Simulation summary

crystal & symmetry & system & method & computed band gap [eV] & expt. \\
\hline
YLuCu2Te4 & P2/m & - & HSE06 & 0.98 & - \\
Zr5Co & P4/mmm & [100]–[001] shear strain: +3% & WC & 0.00 & - \\
Sn2Hg2ZnS5 & R3m & - & HSE06 & 0.86 & - \\
MgAlB4 & P6/mmm & (1+1) SL & HSE06 & 0.00 & MgAlB4 (phase not stated): band gap 0 eV (a metal, no gap) \\
InGa5Te3Se3 & Cm & -1% uniaxial strain parallel to [010] & HSE06+D3(BJ) & 1.68 & - \\
chromium disilicide (CrSi2) & Fddd & - & revM06 & 2.09 & CrSi2 (C40, P6222): band gap 0.35 eV (single crystal) \\
YHfGa6 & P4/mmm & - & HSE06 & 0.00 & - \\
NaZnBN2 & I-4m2 & - & RS-DDH & 3.50 & - \\